bcc molybdenum by PBEsol -> unit-cell edge length a 3.1298 Å; vs experiment: a = 3.15 Å (bcc, 298 K)
polar orthorhombic HfO2 (space group 29) with cation-site Y at 18.8% and compensating O vacancies on 4.69% of the O sublattice, σ = 0, single SQS configuration, Hf26Y6O61 by r²SCAN (remark: the polar phase is strongly distorted) -> cell parameter a 5.223 Å, cell length b 5.107 Å, unit-cell parameter c 5.133 Å
rock-salt MgO with 2 Be for Mg in 16 formula units, one quasi-random cell, (001) film at +2% biaxial strain, space group P1, pseudocubic axes a ≤ b by r2SCAN+rVV10 (remark: not checked against measurements) -> lattice parameter along the a axis 4.247 Å, unit-cell dimension b 4.263 Å, c-axis length 4.113 Å, volume per formula unit 18.61 Å³, maximum deviation of the cell angles from 90° 0.6 °
wurtzite-type AlN with scandium substituted on 16.7% of the cation sites, (0001)-oriented film at +1% biaxial strain, single Al40Sc8N48 special quasirandom structure by LDA (remark: not checked against measurements) -> cell parameter a 3.194 Å, unit-cell parameter c 4.901 Å